DFT results

[optPBE-vdW] Cr1 Rb1 Se2 (space group R-3m, rhombohedral), up-up-down-down spin configuration: largest spin moment on one atom = 2.939 μB, energy relative to the parallel start = 51.57 meV per Cr atom
[HSEsol] Fe1 Se1 (space group P63/mmc, hexagonal): largest spin moment on one atom = 3.285 μB
[DFT (PBEsol)] MgV2P2O10 (space group C2/m), +2% uniaxial strain along [010]: largest spin moment on one atom = 0.675 μB, energy relative to the unstrained cell = 3.566 meV/atom, uniaxial stress, positive in tension = 4.883 GPa
[WC] C4 Cr1 Si1 Ti2 (space group P3m1, trigonal): largest spin moment on one atom = 1.876 μB
[DFT (PBEsol)] Mg3 Mn1 O4 (space group Pmmm, orthorhombic), under biaxial strain of -0.8% in the (010) plane: largest spin moment on one atom = 4.311 μB, magnetocrystalline anisotropy (positive for an easy axis) = 0.001 meV/atom, magnetocrystalline anisotropy per volume (positive for an easy axis) = 0.020 MJ/m³, orbital moment of the most magnetic element = -0.001 μB, energy relative to the unstrained cell = 1.281 meV/atom, mean in-plane stress, positive in tension = -2.467 GPa
[HISS] Cu3 Mn3 Se8 (space group R-3m, rhombohedral), spin-parallel state: largest spin moment on one atom = 3.750 μB
[DFT-LDA] O8 Rh1 S1 Se1 (space group Cm, monoclinic): largest spin moment on one atom = 0.519 μB
[DFT (r2SCAN)] Sr2NiTeO6 (space group Immm), spins up-up-down: largest spin moment on one atom = 1.680 μB, energy relative to the parallel start = -42.39 meV per Ni atom